DFT results

* ZrIr3 [Pm-3m, No. 221], fixed TaIr3 cell: LDA+SOC density of states within about 0.2 eV of the Fermi level 0.652 states/eV per atom, mean Fermi velocity 5.281 10⁵ m/s
* TaW3 [Cmmm, No. 65]: GGA-PBEsol density of states within about 0.2 eV of the Fermi level 0.374 states/eV per atom, mean Fermi velocity 7.498 10⁵ m/s, shear modulus (Hill average) 131.5 GPa, Young's modulus (Hill average) 343.0 GPa, Drude plasma energy (mean over directions) 6.720 eV, resistivity times mean free path, ρλ (mean over directions) 10.07 10⁻¹⁶ Ω m²
* A15 V3Ge, fixed V3Si cell: WC density of states within about 0.2 eV of the Fermi level 1.475 states/eV per atom, largest spin moment on one atom 0.000 μB
* Nb2CGa MAX phase [P6_3/mmc, No. 194]: BLYP density of states within about 0.2 eV of the Fermi level 0.480 states/eV per atom
* RuNiSi2 [P4/mmm, No. 123]: GGA-PBEsol density of states within about 0.2 eV of the Fermi level 0.344 states/eV per atom, mean Fermi velocity 4.762 10⁵ m/s, shear modulus (Hill average) 80.60 GPa, Young's modulus (Hill average) 217.2 GPa, elastic constant C11 351.5 GPa, elastic constant C12 174.7 GPa
* VWN [P4/nmm, No. 129]: GGA-PBEsol density of states within about 0.2 eV of the Fermi level 0.438 states/eV per atom, shear modulus (Hill average) 162.2 GPa, Young's modulus (Hill average) 417.2 GPa, elastic constant C11 577.3 GPa, elastic constant C12 284.7 GPa, elastic constant C13 172.0 GPa
* Fe2ZrSi2 [I4/mmm, No. 139]: GGA-PBEsol density of states within about 0.2 eV of the Fermi level 0.762 states/eV per atom, shear modulus (Hill average) 94.14 GPa, Young's modulus (Hill average) 243.8 GPa, elastic constant C11 300.6 GPa, elastic constant C12 133.6 GPa, elastic constant C13 156.3 GPa
* hexagonal MgB2, uniaxial strain ∥ [11-20]: -1.5%, transverse dimensions constant: RPBE density of states within about 0.2 eV of the Fermi level 0.234 states/eV per atom, mean Fermi velocity 8.323 10⁵ m/s, energy relative to the unstrained cell 2.927 meV/atom, uniaxial stress, positive in tension -6.603 GPa
* RuZr3N4 [I4/mmm], on the lattice of HfZr3N4: r²SCAN density of states within about 0.2 eV of the Fermi level 0.467 states/eV per atom
* antiperovskite La3InN: AM05 density of states within about 0.2 eV of the Fermi level 0.493 states/eV per atom
* A15 Cr3Si: rev-vdW-DF2 density of states within about 0.2 eV of the Fermi level 0.691 states/eV per atom
* BiGaN2 [P-4m2, No. 115]: GGA-PBEsol density of states within about 0.2 eV of the Fermi level 0.221 states/eV per atom, mean Fermi velocity 3.721 10⁵ m/s
* β′-AgCd: WC density of states within about 0.2 eV of the Fermi level 0.250 states/eV per atom, mean Fermi velocity 14.59 10⁵ m/s
* AlB2-type TiB2 [P6/mmm], +2.4% uniaxial strain along [1-100]: r²SCAN density of states within about 0.2 eV of the Fermi level 0.122 states/eV per atom, Drude plasma energy (mean over directions) 3.521 eV, resistivity times mean free path, ρλ (mean over directions) 24.37 10⁻¹⁶ Ω m², energy relative to the unstrained cell 9.579 meV/atom, uniaxial stress, positive in tension 14.80 GPa
* InAuPdSn [P3m1, No. 156]: GGA-PBE density of states within about 0.2 eV of the Fermi level 0.537 states/eV per atom, mean Fermi velocity 7.548 10⁵ m/s
* CsCl-type MgLa: GGA-PBEsol density of states within about 0.2 eV of the Fermi level 0.989 states/eV per atom, mean Fermi velocity 3.722 10⁵ m/s, shear modulus (Hill average) 20.85 GPa, Young's modulus (Hill average) 52.58 GPa, elastic constant C11 47.36 GPa, elastic constant C12 31.32 GPa
* WMoB [P3m1, No. 156]: GGA-PBEsol density of states within about 0.2 eV of the Fermi level 0.403 states/eV per atom, mean Fermi velocity 5.771 10⁵ m/s, shear modulus (Hill average) 165.7 GPa, Young's modulus (Hill average) 416.9 GPa, elastic constant C11 503.1 GPa, elastic constant C12 151.0 GPa
* C16 Zr2Ni [I4/mcm], on the lattice of Zr2Si: LDA density of states within about 0.2 eV of the Fermi level 1.070 states/eV per atom
* LiGa3 [Pm-3m, No. 221]: GGA-PBEsol density of states within about 0.2 eV of the Fermi level 0.344 states/eV per atom, mean Fermi velocity 12.41 10⁵ m/s, shear modulus (Hill average) 23.24 GPa, Young's modulus (Hill average) 61.06 GPa, elastic constant C11 92.83 GPa, elastic constant C12 35.44 GPa
* Ga [Cmce], +5.4% shear strain between [010] and [001]: GGA-PBEsol density of states within about 0.2 eV of the Fermi level 0.218 states/eV per atom, mean Fermi velocity 7.817 10⁵ m/s, Drude plasma energy (mean over directions) 6.066 eV, resistivity times mean free path, ρλ (mean over directions) 16.14 10⁻¹⁶ Ω m², energy relative to the unstrained cell 6.907 meV/atom, shear stress 2.134 GPa
* MoSi2-type Ti2Pd, +1.5% (001) biaxial strain, out-of-plane dimension fixed: vdW-DF-cx density of states within about 0.2 eV of the Fermi level 0.631 states/eV per atom, mean Fermi velocity 4.150 10⁵ m/s
* Ni3SnIn2 [P-6m2, No. 187]: optB86b-vdW density of states within about 0.2 eV of the Fermi level 0.524 states/eV per atom
* rock-salt HfC, under 12 GPa pressure: GGA-PBE density of states within about 0.2 eV of the Fermi level 0.140 states/eV per atom
* hcp Zn: GGA-PBE density of states within about 0.2 eV of the Fermi level 0.203 states/eV per atom, mean Fermi velocity 13.63 10⁵ m/s